{"compound": "SrIn4AgPd2", "space_group": "Immm", "method": "PBEsol", "elastic Debye temperature [K]": 220.1}
{"compound": "FeGa2Si", "space_group": "P6_3/mmc", "method": "r2SCAN+rVV10+SOC", "volume [Å³/atom]": 13.3}
{"compound": "Ti3N2", "space_group": "R3m", "method": "PBEsol", "remark": "doubtful: two programs disagree under PBEsol", "formation energy [eV/atom]": -1.56}
{"compound": "rutile VO2", "space_group": "P4_2/mnm", "system": "at a pressure of 10 GPa", "method": "r2SCAN", "magnetic moment [μB/atom]": 0.33}
{"compound": "Ta2CO", "space_group": "P4/mmm", "system": "on the lattice of Zr2CO", "method": "HSE06", "remark": "without LO-TO splitting", "highest zone-center phonon [cm-1]": 427}
{"compound": "NaGaGeBrCl5", "space_group": "P1", "method": "LDA", "computed smallest direct gap [eV]": 2.496}
{"compound": "CrIn2SbO8", "space_group": "Cmmm", "system": "using the MoIn2SbO8 cell parameters", "method": "r2SCAN", "remark": "without LO-TO splitting", "highest zone-center phonon [cm-1]": 728}
{"compound": "LaBiAl2O6", "space_group": "R3", "system": "under biaxial strain of +3% in the (0001) plane", "method": "r2SCAN", "volume [Å³/atom]": 11.5}
{"compound": "VCo3S4", "space_group": "P-43m", "method": "r2SCAN", "remark": "without LO-TO splitting", "highest zone-center phonon [cm-1]": 472}
{"compound": "AgPtCuAl", "space_group": "Pmmm", "method": "PET-MAD-S 1.6 (machine-learned potential)", "highest zone-centre vibration of the computed cell [cm⁻¹]": 268.2}
{"compound": "CuSnBi", "space_group": "F-43m", "method": "PET-OMat-S (machine-learned potential)", "volume [Å³/atom]": 25.1}
{"compound": "Al2Ga2P2BiSb", "space_group": "Pmm2", "method": "HISS", "volume [Å³/atom]": 24.7}